According to r²SCAN+rVV10 on r²SCAN geometries, an extra Ru atom in hydrogenated amorphous silicon, with 10% H (charge +1, mean over cells) (remark: not checked against measurements; a learned potential made the glass; a saddle is unconfirmed; a lower path may be missing; charge or spin leaves the guest in some cells) has a barrier to migrate 10 Å from its lowest site of 2.18 eV.
At the HSE06 level, a C vacancy near the interface of SiO2 on 4H-SiC(1-100) (site coordinated to 4 Si in the 4H-SiC layer, at a distance of 5.6 Å from interface 1) (remark: one site in one model; not converged with the cell's size; an unsure charge correction; this method missed its lab check) shows an effective correlation energy U (charge -1) of -0.44 eV, an effective correlation energy U (charge -2) of 0.16 eV and an effective correlation energy U (charge -3) of 0.26 eV.
According to ωB97M-V//ωB97X-D3(BJ), the reaction SbCl₂Br(g) + e⁻ → SbCl₂(g) + Br⁻(g) (remark: not checked against measurements) has a thermochemical threshold energy at 0 K of -0.54 eV.
According to r²SCAN with HSE06 band edges, the point defect Zn_Si in 4H-carborundum (#186) (at the 2b Wyckoff position with 4 C nearest neighbours, average distance 1.89 Å) (remark: a further charge may be stable) has a highest stable charge of 0.00 e and a lowest stable charge of -2 e.
According to PBE0-D3(BJ)//ωB97X-D3(BJ), the gas-phase dissociative ionization e⁻ + TeCl(OEt) → TeCl + OEt⁺ (rearranged) + 2 e⁻ (remark: not checked against measurements) has a thermochemical threshold energy at 0 K of 8.48 eV.
According to optB88-vdW//r²SCAN+rVV10, the reaction O-H* + Ru(acac)3 → O-Ru(acac)2* + Hacac (Ru(acac)3 = tris(acetylacetonato)ruthenium) at a full inhibitor layer of acetic acid (bound by AcOH + OH* → C2H3O2* + H2O; 3.4 per nm²), less one molecule per cell, on amorphous SiO₂ with 4.1 OH/nm² (1.45 nm² supercell) (remark: not checked against measurements; one patch of a glass that a learned potential made; the slab has a lower form) has a reaction energy (from the separated reactants to the adsorbed products) of -0.77 eV and a reaction energy (from the separated reactants to the separated products) of -0.07 eV.
At the ωB97M-V//r²SCAN+rVV10 level, the reaction O-H* + Ru(PhEt)(Et-chd) → O-Ru(PhEt)(Et-chd·H)* (Ru(PhEt)(Et-chd) = (1-ethyl-1,4-cyclohexadiene)(ethylbenzene)ruthenium) on amorphous Ta₂O₅ with 4.7 OH/nm² (1.27 nm² supercell) (remark: not checked against measurements; a structure isn't fully relaxed; one patch of a glass that a learned potential made; the path runs on past a lower product; the slab has a lower form) shows a reaction energy (from the separated reactants to the adsorbed products) of -1.18 eV.
According to PBEsol on r²SCAN geometries, an extra Ru atom in fluorosilicate glass (SiOF) with 7% F (charge +1, Fermi level at mid-gap, mean over cells' lowest sites) (remark: not checked against measurements; the glass is a bond-switching model) has a solution energy (against bulk Ru) of 6.02 eV and a solution energy (against a free Ru atom) of -1.75 eV.
At the binary-encounter-Bethe (BEB) theory on Hartree-Fock orbitals with an ωB97M-V threshold level, gaseous CHCl=CHCl (name: (Z)-1,2-dichloroethylene) shows a peak total electron-impact ionization cross section of 10.3 Å².
According to PBE0-D3(BJ), the gas-phase reaction GeMe3(NHEt) → GeMe3 + NHEt has a Ge-N distance to the leaving ligand in the reactant of 1.846 Å, a total Wiberg-Mayer bond order to the leaving ligand of 0.86, a relaxed force constant of the bond that breaks of 307 N/m, a Bader charge on the leaving ligand in the reactant of -0.56 e and an electronic dissociation energy to unrelaxed fragments of 348 kJ/mol.
According to rev-vdW-DF2, the reaction BH₃* + Br* → BH₂* + HBr* on the Mo(110) surface (remark: not checked against measurements) has a reaction energy (each species adsorbed separately) of 2.36 eV.
According to PBEsol, the Σ5 (310)[001] symmetric tilt grain boundary in diamond-cubic C (remark: not checked against measurements) has a work of separation of 9.28 J/m².